DFT results

Formula	Space group	System	Theory	Remark	Result
CaAg2S2	P-3m1, #164	-	TM	doubtful: it includes the strain energy of another functional's geometry	formation energy per atom -0.90 eV atom⁻¹
HgZnTe2	P2, #3	zinc-site cadmium (site 2 of 2), 1 in 6	PBEsol	-	ΔE_sub 0.07 eV